Formula & Space group & System & Method & Remark & E_form [eV] \\
\hline
In5As2Sb3 & Cm & neutral oxygen in an interstitial position, 30-atom simulation cell, with respect to the elemental phases & BEEF-vdW & doubtful: it includes the strain energy of another functional's geometry & -0.88 \\
LiTi3O6 & R3 & neutral Ti vacancy (site 2 of 3), 40-atom cell, from the pure elements & LDA & doubtful: it includes the strain energy of another functional's geometry & 3.56 \\
Ga5As3Sb2 & I-4m2 & neutral vacancy on the antimony sublattice, 30-atom simulation cell, with respect to the elemental phases & HSE06 & doubtful: it includes the strain energy of another functional's geometry & 3.11 \\
TiTa2NbC3 & R3m & neutral tantalum on the niobium site, 28-atom simulation cell, with respect to the elemental phases & mBEEF & doubtful: it includes the strain energy of another functional's geometry & 0.07 \\
HfSn3S6Se2 & Pm & neutral vacancy on the tin sublattice (next to 2 S and 4 Se), 24-atom simulation cell, with respect to the elemental phases & optB86b-vdW & doubtful: it includes the strain energy of another functional's geometry & 3.38 \\
CoS2O6F2 & P-3 & neutral interstitial sulfur, 33-atom simulation cell, with respect to the elemental phases & HSE06 & doubtful: it includes the strain energy of another functional's geometry & 2.57 \\
Ti4AuC2As & P-6m2 & neutral arsenic on the gold site, 32-atom simulation cell, with respect to the elemental phases & HSE06 & doubtful: it includes the strain energy of another functional's geometry & -0.85 \\
W3RhB3 & Cmcm & neutral vacancy on the tungsten sublattice (4-fold site), 42-atom simulation cell, with respect to the elemental phases & HSE06 & doubtful: it includes the strain energy of another functional's geometry & 2.47 \\
MgTiCu4 & P4/mmm & neutral Ti-on-Mg antisite, 24-atom cell, from the pure elements & r2SCAN & - & -0.28 \\
Ba3MgY3Se8 & R-3m & neutral Ba vacancy, 30-atom cell, from the pure elements & PBEsol & - & 2.64 \\
Na2TlSbI6 & R3 & neutral vacancy on the iodine sublattice (site 2 of 2), 30-atom simulation cell, with respect to the elemental phases & HSE06 & doubtful: it includes the strain energy of another functional's geometry & 1.72 \\
In7As6Sb & P1 & neutral vacancy on the indium sublattice (site 6 of 7), 28-atom simulation cell, with respect to the elemental phases & mBEEF & doubtful: it includes the strain energy of another functional's geometry & 3.16 \\
YNi4In & F-43m & neutral nitrogen in an interstitial position, 24-atom simulation cell, with respect to the elemental phases & r2SCAN+SOC & - & 0.62 \\
SmTlS2 & R-3m & neutral Tl-on-Sm antisite, 28-atom cell, from the pure elements & PBEsol & - & 4.76 \\
Na2CdGeO4 & I-4 & neutral Ge-on-Na antisite (site 1 of 2), 40-atom cell, from the pure elements & r2SCAN+D3(BJ) & - & 4.17 \\
SrRh2Sn2 & P4/nmm & neutral Sr vacancy, 30-atom cell, from the pure elements & HSE06 & doubtful: it includes the strain energy of another functional's geometry & 3.46 \\